First-principles data

Within RS-DDH, MgCdS2 (P-4m2) is found to have a computed widest gap in the density of states around EF of 3.635 eV and a computed HOMO-LUMO gap of 3.635 eV. Within HSEsol, Be₂HgS₄Zn (010) (Cm, monoclinic) (3.7 Å slab) is found to have a computed minimum direct band gap of 4.028 eV. A neutral Ga vacancy (V_Ga) (site 2 of 5) in Ga₅N₃P₂ (R3m, rhombohedral) (30-site supercell, all Δμ = 0 relative to the elemental phases) was studied in DFT (r2SCAN), where its formation enthalpy equals 5.1 eV. Neutral H in an interstitial position (Hᵢ) in B₆TaTi₂ (P-31m, trigonal) (27 atoms per supercell) was studied in PBEsol+DMFT, where its highest long-lived on-site d-electron moment in the paramagnetic (PM) phase equals 0.078 μ_B and its largest equal-time local magnetic moment of any d shell equals 1.564 μ_B. Zn substituting for Mn in MnAu2 (Pnma) (1 in 8) was studied in AM05 (remark: doubtful: it includes the strain energy of another functional's geometry), where its energy of substitution equals -0.7 eV. Y6PSe3S2 (C2/m) was studied in DFT (PBEsol), where its electronic density of states near the Fermi level (within about 0.4 eV) equals 0.381 states/eV per atom. Within DFT (PBEsol), BaSSr₂Te₂ (C2/c, monoclinic) is found to have a mean high-frequency relative permittivity of 5.865 and a direction-averaged n(0) of 2.422. Within vdW-DF3-opt1, the (11-20) surface of Ti4InGeN2 (P-6m2) (7.6 Å film) is found to have an electronic density of states near the Fermi level (within about 0.2 eV) of 0.597 states/eV per atom. Within rVV10, P at the Te position (P_Te) (site 1 of 2) in Al₂BrITe₂ (Cm, monoclinic) (sublattice concentration 1/12) is found to have an energy of substitution of 1.2 eV. Within hybrid DFT (HSE06), Br substituting for S in Ag3SF2 (C2/m) (1 in 5) is found to have an energy of substitution of -0.8 eV. A neutral N vacancy (V_N) (site 3 of 4) in CN₇Zr₈ (P4/mmm, tetragonal) (32-site supercell, all Δμ = 0 relative to the elemental phases) was studied in DFT (r2SCAN), where its formation enthalpy equals 3.7 eV. CGe₄Si₁₁ (Cm, monoclinic) was studied in hybrid DFT (HSE06), where its electronic density of states near the Fermi level (within about 0.4 eV) equals 0.025 states/eV per atom. C at the O position (C_O) (4-fold site) in post-perovskite GeMgO₃ (Cmcm, orthorhombic) (sublattice concentration 1/30) was studied in DFT (r2SCAN), where its total magnetization of the cell equals 2 μ_B. BiCuF₂S (100) (Cmcm, orthorhombic) (5.8 Å slab) was studied in DFT (PBEsol), where its electron affinity χ equals 4.1 eV. Within HISS, Ti3Cu2In3 (P-62m) (remark: doubtful) is found to have a volume of 18 Å3/atom. A neutral Sb-on-Te antisite defect (Sb_Te) (6-fold site) in a sheet of Bi₂Sb₂Se₃Te₃ (20 atoms per supercell) was studied in TASK, where its electron affinity χ equals 5.0 eV.